Calculated properties

With r2SCAN, we obtain for NdMnO3 (space group Pnma) a density of 6.97 g/cm³, an energy above competing phases of -55 meV/atom and a states at Fermi level of 0.10 per eV per atom. Calculations on rhombohedral C4 Hf1 U1 Zr2 (space group R3m) with r2SCAN yield a density of 9.90 g/cm³, an energy above competing phases of 14 meV/atom, a cohesive energy of 7.54 eV/atom and a states at Fermi level of 0.38 per eV per atom. Calculations on cubic Nb3 Pd1 (space group Pm-3n) with r2SCAN yield a density of 9.23 g/cm³, an energy above competing phases of 25 meV/atom, a cohesive energy of 6.01 eV/atom and a states at Fermi level of 1.04 per eV per atom. With r2SCAN, we obtain for cubic Ca26 Ni1 O27 (space group Fm-3m) a density of 3.47 g/cm³, an energy above competing phases of 15 meV/atom and a cohesive energy of 5.64 eV/atom. With r2SCAN, we obtain for tetragonal Ca1 Ge2 Ni2 (space group I4/mmm) a density of 6.15 g/cm³, an energy above competing phases of -43 meV/atom, a cohesive energy of 4.39 eV/atom and a states at Fermi level of 0.59 per eV per atom. Calculations on 2H-YCuO2 (space group P63/mmc) with r2SCAN yield a density of 5.00 g/cm³, an energy above competing phases of 20 meV/atom and a cohesive energy of 6.02 eV/atom. With r2SCAN, we obtain for monoclinic O1 Sr3 Te2 (space group C2/c) a density of 4.60 g/cm³, an energy above competing phases of 45 meV/atom and a cohesive energy of 4.44 eV/atom. With r2SCAN+rVV10, we obtain for monoclinic Cd2 Hg1 Te3 (space group Cc) a density of 6.45 g/cm³, an energy above competing phases of 4 meV/atom and a cohesive energy of 2.20 eV/atom. With r2SCAN+rVV10, we obtain for tetragonal As1 Te2 Y3 (space group I4/mmm) a density of 6.00 g/cm³, an energy above competing phases of 41 meV/atom, a cohesive energy of 5.19 eV/atom and a states at Fermi level of 0.33 per eV per atom. Calculations on orthorhombic Cs1 Ga1 P1 (space group Immm) with r2SCAN+rVV10 yield a density of 4.03 g/cm³, an energy above competing phases of 43 meV/atom and a cohesive energy of 2.95 eV/atom. With r2SCAN+rVV10, we obtain for tetragonal Au1 Bi5 Sr8 (space group I-4) a density of 6.35 g/cm³, an energy above competing phases of 26 meV/atom and a cohesive energy of 3.37 eV/atom. Calculations on KGe3AsP2 (space group Pmc21) with r2SCAN+rVV10 yield a density of 3.66 g/cm³, an energy above competing phases of 14 meV/atom and a cohesive energy of 3.57 eV/atom. Calculations on Ti3Ge2 (space group P4/mbm) with PBEsol yield a density of 6.14 g/cm³, an energy above competing phases of 43 meV/atom and a states at Fermi level of 0.85 per eV per atom. With r2SCAN, we obtain for rhombohedral In3 Li8 (space group R-3m) a density of 3.28 g/cm³, an energy above competing phases of 6 meV/atom, a cohesive energy of 2.11 eV/atom and a states at Fermi level of 0.36 per eV per atom. With r2SCAN+rVV10, we obtain for Zn4MnIn2Te8 (space group I-4m2) a density of 5.59 g/cm³, an energy above competing phases of 19 meV/atom and a cohesive energy of 2.86 eV/atom. Calculations on monoclinic C1 La2 Ni2 Si2 (space group C2/m) with r2SCAN yield a density of 6.02 g/cm³, an energy above competing phases of 90 meV/atom, a cohesive energy of 5.46 eV/atom and a states at Fermi level of 0.49 per eV per atom. Calculations on tetragonal C1 Ge2 Mo2 Th1 (space group P4/mbm) with r2SCAN+rVV10 yield a density of 9.69 g/cm³, an energy above competing phases of -45 meV/atom, a cohesive energy of 6.17 eV/atom and a states at Fermi level of 0.38 per eV per atom. With r2SCAN, we obtain for eta-Ti<sub>3</sub>N<sub>2</sub> (space group R-3m) (no spin) a density of 5.11 g/cm³, a cohesive energy of 6.39 eV/atom and a states at Fermi level of 0.345 per eV per atom. Calculations on LiB (space group P63/mmc) with r2SCAN yield a density of 1.36 g/cm³, an energy above competing phases of 31 meV/atom, a cohesive energy of 4.09 eV/atom and a states at Fermi level of 0.17 per eV per atom. With r2SCAN, we obtain for orthorhombic As1 S1 Tb1 (space group Pnma) a density of 7.03 g/cm³, an energy above competing phases of -74 meV/atom and a states at Fermi level of 0.00 per eV per atom. Calculations on tetragonal Ca1 La4 N4 (space group I4/m) with PBEsol yield a density of 6.11 g/cm³, an energy above competing phases of 28 meV/atom and a states at Fermi level of 0.28 per eV per atom. With r2SCAN+rVV10, we obtain for chalcopyrite ZnSnAs<sub>2</sub> a density of 5.55 g/cm³, an energy above competing phases of -98 meV/atom and a cohesive energy of 3.07 eV/atom. In experiments on it, the density is 5.53 g/cm³ (chalcopyrite, pycnometric). With r2SCAN, we obtain for hexagonal Al1 Ga3 Ti5 (space group P6<sub>3</sub>/mcm) a density of 5.51 g/cm³, an energy above competing phases of 43 meV/atom, a cohesive energy of 4.41 eV/atom and a states at Fermi level of 0.62 per eV per atom. With r2SCANh, we obtain for orthorhombic Te1 Tl1 Y2 (space group Cmcm) a density of 7.38 g/cm³ and an energy above competing phases of 5 meV/atom. With r2SCAN, we obtain for monoclinic In1 Ir2 Tb2 (space group C2/c) a density of 12.51 g/cm³, an energy above competing phases of -17 meV/atom and a states at Fermi level of 0.73 per eV per atom. With r2SCAN+rVV10, we obtain for rhombohedral Sc3 Te4 (space group R3m) a density of 5.33 g/cm³, an energy above competing phases of 84 meV/atom, a cohesive energy of 4.61 eV/atom and a states at Fermi level of 0.34 per eV per atom. Calculations on cubic Ba2 Bi1 Dy1 O6 (space group Fm-3m) with r2SCAN yield a density of 7.73 g/cm³ and an energy above competing phases of 7 meV/atom. With r2SCAN, we obtain for hexagonal Hf1 Sn4 Ti6 (space group P6<sub>3</sub>/mmc) a density of 7.23 g/cm³, an energy above competing phases of 97 meV/atom, a cohesive energy of 4.63 eV/atom and a states at Fermi level of 0.53 per eV per atom. With r2SCAN, we obtain for orthorhombic Al1 Bi3 O6 (space group Cmc2<sub>1</sub>) a density of 8.32 g/cm³, an energy above competing phases of 85 meV/atom and a cohesive energy of 4.46 eV/atom. With r2SCANh, we obtain for tetragonal N5 Ti1 Y4 (space group I4) a density of 5.78 g/cm³ and an energy above competing phases of 97 meV/atom. Calculations on tetragonal Cd1 Hg1 Mg2 Se4 (space group I-42m) with r2SCAN yield a density of 5.08 g/cm³, an energy above competing phases of 12 meV/atom and a cohesive energy of 2.86 eV/atom. With r2SCAN, we obtain for monoclinic Ni1 Rh3 Y4 (space group Pm) a density of 7.18 g/cm³, an energy above competing phases of 32 meV/atom, a cohesive energy of 5.40 eV/atom and a states at Fermi level of 0.46 per eV per atom.